Computed values

| formula | space group | system | theory | remark | result |
|---|---|---|---|---|---|
| Bi₃AsS₃ | P2₁/m | (010) surface, 6.2 Å thick film | hybrid DFT (HSE06) | - | E_vac − E_VBM 4.91 eV |
| Zr₃NbC₄ | Cmmm | neutral zirconium monovacancy (site 1 of 2), vs. pure elements, 32 atoms/cell | hybrid DFT (HSE06) | doubtful: it includes the strain energy of another functional's geometry | energy of formation 8.31 eV |
| Ru₂Co₃Al₅ | P4/mmm | neutral cobalt monovacancy (14-fold site), periodic cell with 40 atoms | DFT (r2SCAN) | - | average outward movement of the atoms coordinating the defect site -0.008 Å; maximum change in position of a host atom 0.030 Å |
| TaMn2S6 | - | As substituting for S (next to 2 Mn and 1 Ta) in a sheet, 1 in 18 | DFT (r2SCAN) | - | density of states within about 0.4 eV of the Fermi energy 0.309 states/eV per atom; DOS spin polarization near E_F -39.37 %; net magnetic moment of the simulation cell (spin only) 15.31 μ_B; maximum atom-resolved spin moment 2.831 μ_B |
| Zr₆VGa₂ | P-62m | (10-10) surface, 6.5 Å thick film | DFT (r2SCAN) | - | E_surf 1.85 J m⁻² |
| TaFeB₄ | P6/mmm | - | DFT-PBEsol | without LO-TO splitting | highest Γ-point phonon frequency 817 cm⁻¹ |
| Li₂Mg₂BiAs | P-4m2 | - | evGW0@r²SCAN | - | computed band gap E_g 1.32 eV |
| AgCu₂PS₄ | Pmn2₁ | tin atom occupying a sulfur lattice site (site 1 of 3), site fraction 1/16 | r²SCAN0 | doubtful | computed largest eigenvalue gap in the neighborhood of the Fermi level 1.303 eV |
| Hf2TiS6 | - | neutral S-on-Hf antisite in a sheet, 36-atom cell | DFT-PBEsol | - | computed largest eigenvalue gap in the neighborhood of the Fermi level 0.844 eV; computed E_gap (HOMO-LUMO) 0.844 eV |
| Li₃UO₄ | I4/mmm | - | DFT (r2SCAN) | - | computed band gap E_g 1.21 eV |
| Al₃In₃P₂As₃Sb | Pmm2 | - | PBEsol+D3(BJ) | doubtful: it includes the strain energy of another functional's geometry | formation enthalpy -0.20 eV/atom |
| CoPdNi2 | R3m | - | DFT (r2SCAN) | without LO-TO splitting | highest Γ-point phonon frequency 297 cm⁻¹ |